Simulation summary

## InAl6Sb7 (R3m)
PET-OMat-S+D3(BJ) (machine-learned potential) results
energy of formation: -0.05 eV/atom

## HfNbV2C4 (Pmm2)
r2SCAN results
volume: 10.4 Å³/atom

## Ga3AlAs3Sb (R3m, no. 160)
PET-OMat-S+D3(BJ) (machine-learned potential) results
lowest optical phonon at the zone centre (negative if imaginary): 40.00 cm⁻¹

## WTi5C4Si2 (P3m1, no. 156)
HSE06 results
theoretical band gap: 0.00 eV

## Tl3VSe4 (I-43m, no. 217)
PBEsol results
volume: 28.1 Å³/atom

## Zn4SSeTe2 (Cm, no. 8)
SevenNet-0 (machine-learned potential) results
energy of formation: -0.58 eV/atom

## NbRu2Ge (Fm-3m)
PBEsol results
volume: 14.4 Å³/atom

## Sr2PbO4 (P21/m, no. 11)
AM05 results
mean electron mass: 0.51 m_e